First-principles data

According to rev-vdW-DF2//r2SCAN+rVV10, the etch step (*Si)SiCl3 + HCl(g) → *SiH + SiCl4(g) (HCl breaking the last Si-Si back bond; once the site has reacted with 2 HCl) on mono-Cl-terminated Si(100)-(2×1) (one Cl bonded to each dimer atom) (cell area 1.18 nm²) (remark: r2SCAN+rVV10 missed its lab check on barriers; a higher saddle may lie on the way; a lower path may exist; includes the strain of a crowded layer; other bonds change too) has an activation energy from the adsorbed state of 1.58 eV, a transition-state energy vs. reactants at infinite separation of 1.43 eV, a reverse barrier from the adsorbed products of 3.25 eV and an overall energy barrier, desorption included (largest energy rise from any state to any later state) of 1.58 eV.

At the DD-PBE0 level, F-doped amorphous In-Zn-O (one F_O, In:Zn = 1:2) (averaged over sites) (remark: a learned potential made the glass; not checked against measurements; some sites trap no further electrons; some of its traps are shallow in r2SCAN, and may ionise in a larger cell) shows a (+/-) charge transition level below the CBM of -0.68 eV.

At the r2SCAN ΔSCF on r2SCAN+rVV10 geometries level, a surface Co atom (bonded to 9 Co, and to Cl of the adsorbate; 0.1 Å above the adsorbate-free surface's top heavy atom; one of 5 alike) beside the adsorbed product of the step MoO2Cl* → MoO2* + Cl* (earlier: MoO2Cl2 dissociates at its bond to Cl) on pristine Co(0001) (θ = 1.19 nm⁻²) (remark: its lab check passed, but had no case like this; its calibration, in a metal, may not carry over; the product may have lower forms; about the mean of a spin-split line) shows a Co 2p3/2 binding energy (referenced to the Fermi level, calibrated to one measured line) of 778.32 eV.

At the a collision-limit estimate on PBE0-D3(BJ) with Lindemann falloff level, the gas-phase reaction H2O2 → 2 OH (remark: not checked against measurements) shows a log₁₀ kub (s⁻¹), upper bound at T = 300 °C and p(N2) = 100 Pa of -7.5.

At the RPBE on rescaled rev-vdW-DF2 geometries level, substitutional Cl at the Al site 4.1 Å below the Al/Co-terminated CoAl(110) surface (remark: the same calculation in rev-vdW-DF2 missed its lab check on pure metals) shows a substitutional formation energy E_f (μ_Cl from gaseous HCl minus 1/2 H2, μ_Al from bulk solid Al) of 5.90 eV.

According to CCSD(T)//ωB97X-D3(BJ), electron-impact ion-pair formation from gas-phase SeH(SH) giving Se(SH)⁺ and H⁻ (remark: not checked against measurements; a ground state's spin is unsure) has a reaction threshold energy from thermochemistry at 0 K of 11.24 eV.

At the optB86b-vdW level, a van der Waals stack of 7 MoS2 sheets in the order AbA, BcB, CaC, AbA, BcB, CaC, AbA (stacking sequence read from the bottom up, capital letters denote anions) (remark: not checked against measurements) shows a lattice constant (fixed at the monolayer value) of 3.161 angstrom, an interlayer E_bind (per interface) of 25.25 meV Å⁻², a potential step (top vacuum minus bottom vacuum) of -356.0 mV and an OOP 2D polarization (positive when pointing up) of -3.152 pC/m.

According to B3LYP-D4/C-PCM, the second transition state in the aqueous cleavage of the Si-N bond of SiF3-NHSiH3 (a cluster model of silicon nitride) by HF with HCl (3 further explicit waters, etchant at 1 mol/L, its parts already together, associative path; at this point: H transfer) has a Si(central)–N(leaving) bond length of 1.781 angstrom and an abs(ν_imag) of 904 cm^-1.

At the DFT (r2SCAN) level, the Si adatom on the Nb/Si-terminated C40-NbSi2(11-20) surface (bulk-truncated surface, most stable termination) (remark: not checked against measurements; this ideal face wouldn't be stable in equilibrium) shows a hop-rate prefactor along [001] (Vineyard, harmonic approximation) of 44 THz and an absolute value of the imaginary vibrational frequency at the transition state, along [001] of 2.3 THz.

According to harmonic transition-state theory on RPBE//rev-vdW-DF2, the elementary step cyclo[CCCH2CCCHCHCH]_ads → CH2CCCHCHCHCC_ads at the Al/Ir-terminated IrAl(110) surface (remark: the barrier may be too low, as DFT didn't follow the whole path) has a log10(kf/s⁻¹) at 200 °C of 2.9, a log10(kf/s⁻¹) at 300 °C of 4.8, a log10(kf/s⁻¹) at 400 °C of 6.2 and a log10 of the reverse rate constant in s⁻¹ at 300 °C of 4.1.

At the BEEF-vdW on rescaled rev-vdW-DF2 geometries level, Ta-substituted Rh(110) (one host atom replaced in the top layer) (remark: the same calculation in rev-vdW-DF2 missed its lab check on pure metals) shows an E_sub (Ta replacing Rh, solid Ta and Rh as references) of -1.50 eV and an E_segr from a like site at 5.2 Å depth to this site (negative if exothermic) of 0.63 eV.

According to r2SCAN+rVV10, one CO2 molecule in porous organosilica glass (SiCOH) with Me/Si = 2/3 (simulation cell: Si27C18O45H54) (at the limiting aperture of a single model cell, centered 2.68 Å from the closest atom of the undeformed glass, with a nearest contact of 2.72 Å from diffusant C to network H) (remark: the glass is a bond-switching model; a lower path may be missing) has a hop length d over the migration barrier of 1.9 angstrom, a max net atomic shift over the hop (glass atoms only) of 0.2 angstrom, a saddle-point energy of that single hop relative to its higher-energy endpoint (lower-precision settings) of 0.00 eV and a ΔE‡ for that one hop from the deeper to the shallower site (coarser settings) of 0.04 eV.

According to r2SCAN+rVV10, the reaction Ta(NMe2)5 → C10H29N5Ta* + H* (by C-H scission; Ta(NMe2)5 = pentakis(dimethylamido)tantalum) at a full inhibitor layer of acetic acid (bound by AcOH → C2H3O2* + ½ H2; 6.7 per nm²) on bare Cu(111) (1.48 nm² cell) (remark: the inhibitors move aside, over an unknown barrier) has a Bader charge of the reacting C atom at the transition state of 0.50 e and a Bader charge of the reacting H atom at the transition state of -0.18 e.

At the PBEsol ΔSCF on r2SCAN+rVV10 geometries level, an N atom (in C6H14NSi; bonded to 2 C and Si) of reacted SiH3(NiPr2) (split into C6H14NSi (on Ru) and 3 × H (on Ru)) on bare Ru(0001) (coverage 0.99 per nm²) (remark: its lab check passed, but had no case like this; other products may be lower) shows a N 1s binding energy (referenced to the Fermi level, calibrated to one measured line) of 397.94 eV.

At the B2GP-PLYP-D3(BJ)//ωB97X-D3(BJ) level, electron-impact ion-pair formation from gas-phase CdCl2 giving CdCl⁺ and Cl⁻ (remark: not checked against measurements) shows a reaction threshold energy from thermochemistry at 0 K of 8.96 eV.

At the B3LYP-D4/C-PCM with no outer waters level, [Ru(P2O7)(H2O)4]- in aqueous media (octahedral, doublet, ligand bound by 2 phosphoryl O; ligand, in any protonation state: pyrophosphate) shows an O-H bond distance (most positive H) of 0.973 angstrom, a zero-point vibrational energy (ZPVE) of 350.3 kJ/mol and a Ru coordination number of 6.

According to hybrid DFT (HSE06), an O vacancy decorated with 2 H near the interface of amorphous SiO2 on amorphous InGaZnO4 (model no. 2) (1.3 Å into the a-InGaZnO4 from interface 2) (remark: one site in one model; a lower structure may be missing; the passivant doesn't stay bonded at the defect; an unsure charge correction; not checked against measurements) has a reaction energy of passivation with H2 as the atomic reservoir, EF at midgap of amorphous InGaZnO4 (negative if exothermic) of -3.26 eV.

According to optB88-vdW//rev-vdW-DF2, the reaction TaI5(g) + 9/2 SiH3N(CH3)2(g) → TaSi2(s) + 9/2 CH3NCH2(g) + 5/2 SiI2(g) + 9 H2(g) (remark: this method missed its lab check, putting depositions too far uphill) has a ΔE_rxn (electronic) of 8.63 eV, a reaction free energy at 200 °C with each gas at 1 bar of 0.98 eV, a reaction free energy at 300 °C with each gas at 1 bar of -0.37 eV and a reaction free energy at 400 °C with each gas at 1 bar of -1.74 eV.

At the ωB97X-D3(BJ) level, gaseous GaH(OEt)⁻ (singlet, anion of: ethoxohydridogallium) shows a vibrational zero-point energy of 2.013 eV.

At the DFT (r2SCAN) level, an O atom (bonded to 1 In, 1 Ga and 2 Zn at 1.90 to 2.21 Å) in a-InGaZnO (In:Ga:Zn = 2:2:1) (quenched, defect-free, sample ID 6) (remark: such values missed their lab check; a learned potential made the glass) shows a C_Q(¹⁷O) of 2.92 MHz and a ηQ of 0.34.

At the optB88-vdW//rev-vdW-DF2 level, O2(a) → 2 O(a), RhAl(110), Al/Rh termination (remark: the same calculation in rev-vdW-DF2 missed its lab check; it probably has a faster way to split) shows an Ea from the adsorbed reactant of 0.00 eV and an apparent activation barrier, referenced to the gas-phase reactant of -1.65 eV.

According to B2GP-PLYP-D3(BJ)//ωB97X-D3(BJ), Se(OH)⁻ formation through loss of neutral OH in DEA to gaseous Se(OH)2 (remark: not checked against measurements) has a reaction threshold energy from thermochemistry at 0 K of 1.11 eV.

At the TASK on r2SCAN geometries level, F-43m GaAs containing 6.9×10²⁰ cm⁻³ of Si_As defects (3.12% of As sites) (regularly spaced neutral dopants, constrained to the pristine r2SCAN cell, no SO coupling) (remark: not checked against measurements) shows an energy shift of the top of the valence band on doping, with the cores of the host atoms lined up of 0.112 eV, a spectral weight PKm(k) of the valence band edge state of 97 %, a fraction of the valence band edge state on silicon of 3.6 %, a CBM shift upon doping, with host-core alignment of 0.083 eV, a spectral weight PKm(k) of the conduction band edge state of 93 % and a proportion of the CBM wavefunction residing on Si of 0.5 %.

According to ωB97X-D3(BJ), gaseous GeCl2I⁻ (singlet, anion of: dichloroiodogermyl radical) has a harmonic wavenumber of normal mode 1 of 6 in order of increasing frequency of 93 cm^-1, a harmonic wavenumber of normal mode 2 of 6 in order of increasing frequency of 101 cm^-1, a harmonic wavenumber of normal mode 3 of 6 in order of increasing frequency of 146 cm^-1, a harmonic wavenumber of normal mode 4 of 6 in order of increasing frequency of 206 cm^-1, a harmonic wavenumber of normal mode 5 of 6 in order of increasing frequency of 312 cm^-1 and a harmonic wavenumber of normal mode 6 of 6 in order of increasing frequency of 339 cm^-1.